Compound	Functional	Remark	Result
orthorhombic SiS₂(010) on a rhombohedral Al₂O₃(0001) substrate	r²SCAN+rVV10	-	work of separation 0.361 J/m²; shortest distance across 2.61 Å; interface dipole -0.876 eV
orthorhombic SrSn(010) on an orthorhombic Sr₂Nb₂O₇(010) substrate	r²SCAN+rVV10	this method failed a lab check: work of separation	work of separation 1.01 J/m²